Calculated properties

Task: estimate the DFT (PBEsol) result for AgIn (No. 156) (+2.4% biaxial strain in the (0001) plane) (remark: doubtful: the k-mesh, or the interpolation on it, may be too coarse).
Answer: density of states within about 0.2 eV of the Fermi energy 0.341 states/eV per atom

Task: estimate the r2SCAN meta-GGA result for A15 Nb3Si (No. 223) (at 8 GPa).
Answer: density of states within about 0.2 eV of the Fermi energy 1.188 states/eV per atom

Task: estimate the r2SCAN meta-GGA result for a freestanding sheet of CNb2O2 (+1% biaxial strain in its plane).
Answer: density of states within about 0.2 eV of the Fermi energy 0.188 states/eV per atom, strain energy 3.926 meV atom⁻¹ and mean in-plane stress (σxx + σyy)/2 (negative in compression) 3.809 N/m

Task: estimate the WC result for CoCdO2 (R-3m) (on the lattice of CoNiO2).
Answer: density of states within about 0.2 eV of the Fermi energy 0.985 states/eV per atom, mean Fermi velocity ⟨vF⟩ 1.230 10⁵ m/s, spin polarization near the Fermi level -63.38 % and max. atomic spin moment ms 2.389 Bohr magnetons

Q: What does DFT (PBE) give for GaInNSb (No. 160) (+2.4% biaxial strain in the (10-10) plane)?
A: The density of states within about 0.2 eV of the Fermi energy is 0.259 states/eV per atom and the mean in-plane stress (negative in compression) is 2.003 GPa.

Task: estimate the DFT (PBE) result for Co4NbTi (No. 216) (-1.5% biaxial strain in the (001) plane).
Answer: density of states within about 0.2 eV of the Fermi energy 1.472 states/eV per atom, spin polarization near the Fermi level -7.56 %, max. atomic spin moment ms 0.341 Bohr magnetons, strain energy 6.580 meV atom⁻¹ and mean in-plane stress (negative in compression) -5.668 GPa

Q: What does DFT (PBE) give for GeHfSiZr (No. 25)?
A: The density of states within about 0.2 eV of the Fermi energy is 0.372 states/eV per atom.

Q: What does DFT (PBEsol) give for CoFeNiPt (No. 25) (+0.8% uniaxial strain along [010])?
A: The density of states within about 0.2 eV of the Fermi energy is 1.023 states/eV per atom, the mean Fermi velocity ⟨vF⟩ is 2.768 10⁵ m/s, the spin polarization near the Fermi level is -60.74 %, the max. atomic spin moment ms is 2.751 Bohr magnetons, the strain energy is 0.240 meV atom⁻¹ and the σ (uniaxial, tension positive) is 0.993 GPa.

Q: What does DFT (PBE) give for ThCr2Si2-type Co2PrSi2 (No. 139) (+1.6% biaxial strain in the (001) plane) (remark: doubtful: the cells may be in different spin or electronic states, so their differences needn't come from the stated change)?
A: The density of states within about 0.2 eV of the Fermi energy is 3.030 states/eV per atom, the spin polarization near the Fermi level is 66.10 %, the max. atomic spin moment ms is 1.826 Bohr magnetons, the strain energy is 56.57 meV atom⁻¹ and the mean in-plane stress (negative in compression) is 4.919 GPa.

Task: estimate the DFT-LDA result for Ba2IrO4 (I4/mmm).
Answer: density of states within about 0.2 eV of the Fermi energy 0.477 states/eV per atom

Task: estimate the r2SCAN meta-GGA result for Al4PtZn (No. 97).
Answer: density of states within about 0.2 eV of the Fermi energy 0.331 states/eV per atom

Q: What does r2SCAN meta-GGA give for Al4Cu (No. 68)?
A: The density of states within about 0.2 eV of the Fermi energy is 0.301 states/eV per atom.

Q: What does DFT-LDA give for AlBNSb (No. 25) (at 9 GPa)?
A: The density of states within about 0.2 eV of the Fermi energy is 0.208 states/eV per atom and the mean Fermi velocity ⟨vF⟩ is 7.959 10⁵ m/s.

Q: What does r2SCAN meta-GGA give for MoReS4 (No. 187) (remark: doubtful: the average over energy may be far from the value at the Fermi level itself, and can even change the other way)?
A: The density of states within about 0.2 eV of the Fermi energy is 0.589 states/eV per atom.

Q: What does DFT-LDA give for Ag2AuSn (No. 225) (on the lattice of Ag2NiSn)?
A: The density of states within about 0.2 eV of the Fermi energy is 0.247 states/eV per atom and the mean Fermi velocity ⟨vF⟩ is 11.72 10⁵ m/s.

Task: estimate the DFT-LDA result for BInNSb (No. 156) (+2.4% biaxial strain in the (0001) plane).
Answer: density of states within about 0.2 eV of the Fermi energy 0.130 states/eV per atom, strain energy 13.17 meV atom⁻¹ and mean in-plane stress (negative in compression) 5.306 GPa

Task: estimate the MS2 result for CrN (No. 187).
Answer: density of states within about 0.2 eV of the Fermi energy 0.722 states/eV per atom and mean Fermi velocity ⟨vF⟩ 3.373 10⁵ m/s

Task: estimate the DFT (PBE) result for CoCuGe2Mn2 (No. 187) (+0.8% uniaxial strain along [1-100]).
Answer: density of states within about 0.2 eV of the Fermi energy 0.719 states/eV per atom, spin polarization near the Fermi level -15.57 %, max. atomic spin moment ms 2.888 Bohr magnetons, strain energy 0.337 meV atom⁻¹ and σ (uniaxial, tension positive) 1.235 GPa

Q: What does DFT (PBE) give for Ba2F3N3Ru2 (No. 42) (-0.8% uniaxial strain along [100])?
A: The density of states within about 0.2 eV of the Fermi energy is 0.181 states/eV per atom, the strain energy is 0.222 meV atom⁻¹ and the σ (uniaxial, tension positive) is -0.461 GPa.

Q: What does rSCAN give for AlCoLa2O6 (No. 123) (+2% biaxial strain in the (100) plane, other dimensions held) (remark: doubtful)?
A: The density of states within about 0.2 eV of the Fermi energy is 0.187 states/eV per atom and the spin polarization near the Fermi level is 59.35 %.

Q: What does rSCAN give for Mn2Pt (No. 71) (remark: not the ground state)?
A: The density of states within about 0.2 eV of the Fermi energy is 0.422 states/eV per atom, the mean Fermi velocity ⟨vF⟩ is 5.450 10⁵ m/s, the spin polarization near the Fermi level is -29.88 % and the max. atomic spin moment ms is 4.056 Bohr magnetons.

Task: estimate the DFT (PBEsol) result for Hf2NiSi4Zr (No. 6).
Answer: density of states within about 0.2 eV of the Fermi energy 0.495 states/eV per atom

Q: What does DFT (PBEsol) give for Mo2Ti2CN3 (P3m1)?
A: The density of states within about 0.2 eV of the Fermi energy is 0.640 states/eV per atom, the spin polarization near the Fermi level is -9.14 % and the max. atomic spin moment ms is 0.295 Bohr magnetons.

Task: estimate the DFT (PBE) result for C2Ge2PbSi3 (No. 156) (on the lattice of SnSi3C2Ge2).
Answer: density of states within about 0.2 eV of the Fermi energy 0.207 states/eV per atom